gas-phase dissociative ionization e⁻ + CrCp(OH) → CrCp + OH⁺ + 2 e⁻; CCSD(T)//ωB97X-D3(BJ) (remark: not checked against measurements); thermochemical threshold Eth(0 K) 17.63 eV
near-interface Si dangling bond with two Si and one Ge back-bonds at SiO2 on Si-strained Si0.75Ge0.25(110), 0.8 Å into the Si0.75Ge0.25 from interface 2, total charge 0, reaction: Si• + H2 → Si-H + H; r2SCAN+rVV10 (remark: one path at one site in one model; the same calculation in HSE06 missed its lab check); ΔE of reaction, isolated reactants to isolated products 1.30 eV
reaction Ni(iPr-dad)2(g) + 5 CH3OH(g) → Ni(s) + 4 HCN(g) + 5 CO(g) + 12 CH4(g), iPr-dad: 1,4-diisopropyl-1,4-diazabutadiene; ωB97M-V with measured sublimation enthalpies (remark: this method missed its lab check); ΔH(298 K) of reaction 0.95 eV
polar orthorhombic (Pca21) ZrO2 with Tb on 12.5% of the cation sites and compensating vacancies on 3.12% of the O sites, cell and ions relaxed to zero stress, single Zr28Tb4O62 SQS cell; r²SCAN (remark: not checked against measurements; a more distorted form of the stress-free polar phase is lower); unit-cell parameter a 5.305 Å; b lattice parameter 5.118 Å; unit-cell dimension along the c axis 5.174 Å
splitting of surface-bound CH3CH2OH into surface-bound CH2CH2OH and one hydrogen adatom on rhodium (111) precovered with methylcyclopentadienyl at an areal density of 1.9 nm⁻², lateral cell area: 1.57 nm²; rev-vdW-DF2 (remark: this method missed its lab check on clean surfaces' barriers; any barrier to entering the layer is left out); transition-state energy referenced to the vapour-phase reactant 0.10 eV
β-Si3N4(0001) (NH2: 6.0 nm⁻², NH: 6.0 nm⁻²), band of the symmetric Si-Cl stretch of Cl bonded to Si (mixed with the skeletal bend at SiH bonded to two Cl and N; one mode per cell) at the reacting site after the step N-H* + SiHCl3 → N-SiHCl2* + HCl, A_cell = 1.5 nm²; GGA-PBEsol (remark: not checked against measurements; the product may have lower forms; less sure, as it couples to atoms that were held); IIR per cell (E ⊥ surface) 16 km/mol
amorphous In-Ga mixed oxide with a molar In-to-Ga ratio of 1:5, O atom (bonded to 3 Ga; 3.16 Å from the defect) at an O vacancy holding one H (charge +1; as H on metal; the missing O was bonded to 4 Ga; nearest metals Ga at 1.9 Å, Ga at 2.2 Å, Ga at 2.3 Å, Ga at 2.5 Å and Ga at 3.3 Å); LAK on r2SCAN geometries (remark: such values missed their lab check; a learned potential made the glass); ¹⁷O quadrupole coupling constant (C_Q) 4.05 MHz
reaction Ge(OH)2F-GeH3 + OH⁻ (Ge-Ge cleavage, aqueous, Ge cluster model), associative pathway, 3 additional explicit waters, etchant concentration 1 mol/L; LC-ωPBE-D3(BJ)/SMD//B3LYP-D4 (remark: this method missed its lab check); Gibbs free energy of association of the separated reactants into the reactant complex at 25 °C 3.4 kJ/mol; Gibbs activation energy ΔG‡ of TS1 measured from the separate reactants (2 H transfers with formation of the Ge-O bond, 25 °C) 24.6 kJ/mol; G_rel of the 1st intermediate (adduct, T = 25 °C, referenced to separated reactants) -10.5 kJ/mol; ΔG(TS2, Ge–Ge cleavage) vs. separated reactants at 25 °C 91.4 kJ/mol; Gibbs free energy change at 25 °C from the separated reactants to the second intermediate, with the bond broken and a new group bonded to the central atom 83.1 kJ/mol; G(TS3, Ge-O forming) − G(separated reactants) at 25 °C 86.8 kJ/mol
interstitial O defect in the near-interface region of a SiO2/4H-SiC(11-20) stack, distance to interface 1 = 0.8 Å, in a-SiO2, CN(Si) = 2 at q = +1, CN(Si) = 2 at q = -2; HSE06 (remark: one site in one model; the defect moves or rebonds away from this site; a charge may be bound only by the small cell; this method missed its lab check; includes rebonding); vertical (+1 → 0) level relative to the valence band maximum of 4H-SiC 2.07 eV; Franck-Condon relaxation energy in charge state 0 after the vertical transition from +1 1.92 eV; configuration-coordinate difference ΔQ between the +1 and 0 charge states 6.8 amu^½ Å
amorphous Ga-Zn mixed oxide with a molar Ga-to-Zn ratio of 5:1, Ga atom (bonded to 4 O; 3.03 Å from the defect) at interstitial H (charge +1; as a hydroxyl; nearest metals Ga at 2.4 Å, Ga at 2.5 Å, Ga at 2.9 Å, Ga at 3.0 Å and Ga at 3.0 Å); LAK on r2SCAN geometries (remark: such values missed their lab check; a learned potential made the glass); nuclear quadrupole coupling constant C_Q of ⁷¹Ga -25.0 MHz
HCHO* → CH2* + O* on Mo(110) precovered with 10.7 F/nm², lateral cell area: 1.12 nm²; harmonic transition-state theory on optB88-vdW//rev-vdW-DF2 (remark: the same calculation in rev-vdW-DF2 missed its lab check on clean surfaces' barriers; the layer has a lower arrangement that the search missed; the layer rearranges into a higher form than its reference, and a lower one may exist; any barrier to entering the layer is left out); log₁₀ of the reaction probability per gas-surface collision at 300 °C, without blocking by the layer 0.0
ScAl7N8 (Cm), Gd on Sc's site, an ordered alloy, in the growth that favours it most, with chemical potentials relative to the elements of -2.62 eV for Gd and -3.33 eV for Sc; r2SCAN with HSE06 band edges + a polaron self-interaction correction (remark: the host itself is unstable; the chemical potentials are unsure; the guest's 4f shell is frozen; not checked against measurements); charge-state +1 formation energy (EF at the VB maximum) 0.39 eV
wurtzite AlN (P63mc), Mn on Al's site, charge +2, 2 unpaired electrons; PBEsol (partly with r2SCAN force constants) + T-matrix (remark: not checked against measurements; the defect's scattering is probably a little low; a charged defect's resonance can depend on the cell's size; leaves out scattering by the defect's spin or reorientation); lowest-lying phonon scattering resonance frequency, phase-shift derived, sharp or broad 6.2 THz
H_1 on clean TiC(100); r2SCAN+rVV10 (remark: this method missed its lab check on barriers); hopping barrier along the easiest diffusion direction 1.073 eV
amorphous In-Ga-Zn-O (In:Ga:Zn = 5:1:3), O atom (bonded to 1 In, 1 Ga and 1 Zn at 1.79 to 2.20 Å), pristine, quenched model 5; HSE06 on r2SCAN geometries (remark: such values missed their lab check; a learned potential made the glass); ¹⁷O quadrupole coupling constant (C_Q) -5.24 MHz
clean W(110), ordered monolayer of the carboxylic acid C11H5F17O2 (R-COOH → RCOO* + ½ H2, R = 1H,1H,2H,2H-perfluorodecyl), surface density 2.36 molecules per nm², 1 in each cell; rev-vdW-DF2 (remark: this kind of calculation missed its lab check; such changes were mostly too negative; a carboxylate has bent over, and binds through its carbon too); work function difference (coated minus uncoated) -0.09 eV